DFT results

Task: estimate the PET-OMat-S (machine-learned potential) result for Au substituting for Zn in Mg3Cu2Zn2P4 [P-3m1] (1 in 8).
Answer: substitution energy 0.55 eV

Task: estimate the PET-MAD-S 1.6 (machine-learned potential) result for a $\mathrm{In_{Au}}$ center in Ni$_2$AuSn$_4$ [R-3m] (1/4 substitution).
Answer: substitution energy 0.37 eV

Task: estimate the N12 result for Hf substituting for Yb (20-fold site) in YbCuAl2 [C2/m] (1 in 9) (remark: doubtful: it includes the strain energy of another functional's geometry).
Answer: substitution energy 1.12 eV

Q: What does rev-vdW-DF2 give for a $\mathrm{Cl_{S}}$ center (site 4 of 4) in W$_2$SnS$_4$Se$_2$ [P1] (1/16 substitution) (remark: doubtful: it includes the strain energy of another functional's geometry)?
A: The substitution energy is -0.24 eV.

Q: What does r²SCAN+D3(BJ)-ATM give for a $\mathrm{Cl_{O}}$ center (1-fold site) in ordered Sr$_{0.5}$Ca$_{0.5}$SO$_4$ [P-3m1] (1/24 substitution)?
A: The substitution energy is 3.00 eV.

Task: estimate the HSE result for a $\mathrm{Pb_{Nb}}$ center in diniobium carbide [P-3m1] (1/18 substitution).
Answer: substitution energy 4.09 eV

Q: What does r²SCAN+D3(BJ) give for Cs substituting for Ba in Ba2Se3 [Cmc21] (1 in 12)?
A: The substitution energy is 2.83 eV.

Q: What does HSE give for a $\mathrm{O_{N}}$ center (next to 1 Ge and 3 Si) in ordered Sn$_{0.5}$GeSi$_{1.5}$N$_4$ [R-3m] (1/16 substitution) (remark: doubtful: the cell isn't fully relaxed)?
A: The substitution energy is -1.43 eV.

Task: estimate the MACE-MPA-0 (machine-learned potential) result for a $\mathrm{Cr_{P}}$ center in silver thiophosphate [Pmn2$_1$] (1/4 substitution).
Answer: substitution energy -0.33 eV

Q: What does r²SCAN give for a $\mathrm{Ga_{Sn}}$ center (site 2 of 2) in MgGeSn$_2$O$_6$ [R3] (1/8 substitution)?
A: The substitution energy is -0.81 eV.

Q: What does GGA-PBEsol give for a $\mathrm{Sn_{Sb}}$ center in zinc-blende gallium antimonide [F-43m] (1/16 substitution) (remark: doubtful)?
A: The substitution energy is 0.42 eV.

Task: estimate the SevenNet-0 (machine-learned potential) result for a $\mathrm{As_{Bi}}$ center (site 2 of 4) in GeBi$_4$S$_7$ [Cm] (1/12 substitution) (remark: doubtful: it includes the strain energy of another functional's geometry).
Answer: substitution energy 0.39 eV